Computed values

Within r2SCAN+rVV10, Ag(111) on top of La₃TaO₇(110) is found to have a minimum atom–atom distance between film and substrate of 2.29 angstrom and an interfacial dipole of 1.15 eV.
Within r2SCAN+rVV10, Ru(0001) on top of Ta₅B₆(010) is found to have a minimum atom–atom distance between film and substrate of 2.08 angstrom.
Within r2SCAN+rVV10, InGaSb₂(100) [zincblende (110)] on top of SiO₂(001) [I-42d] is found to have a minimum atom–atom distance between film and substrate of 2.03 angstrom.
Within r2SCAN+rVV10, Ir₃Si(001) on top of triclinic HfZrO₄(001) [baddeleyite (001)] is found to have a minimum atom–atom distance between film and substrate of 2.10 angstrom and an interfacial dipole of 0.590 eV.
Within r2SCAN+rVV10, Pd₂Si(10-10) on top of Bi₂Se₃(0001) is found to have a minimum atom–atom distance between film and substrate of 2.59 angstrom and an interfacial dipole of -0.100 eV.
TiAl(101) on top of Sb₂Te₂Se(0001) was studied in r2SCAN+rVV10, where its minimum atom–atom distance between film and substrate equals 2.70 angstrom and its interfacial dipole equals 0.221 eV.
Within r2SCAN+rVV10, Ta₂C(0001) on top of CaMg₂N₂(0001), fit 2 is found to have a minimum atom–atom distance between film and substrate of 1.91 angstrom and an interfacial dipole of 2.31 eV.
Within r2SCAN+rVV10, Al(100) on top of MgSiAs₂(101) is found to have a minimum atom–atom distance between film and substrate of 2.43 angstrom and an interfacial dipole of -0.0234 eV.
Within r2SCAN+rVV10, NbIr(100) on top of InSe(0001) [P-6m2] is found to have a minimum atom–atom distance between film and substrate of 2.52 angstrom and an interfacial dipole of -1.28 eV.
Within r2SCAN+rVV10, LaS(100) on top of hexagonal CuAlO₂(10-10) is found to have a minimum atom–atom distance between film and substrate of 2.58 angstrom and an interfacial dipole of -1.50 eV.
Within r2SCAN+rVV10, P42/mnm IrO2(100) on I-42d SiO2(101) is found to have a minimum atom–atom distance between film and substrate of 1.63 angstrom.
Within r2SCAN+rVV10, BeS(110) on top of trigonal SiO₂(10-10), fit 3 is found to have a minimum atom–atom distance between film and substrate of 1.48 angstrom.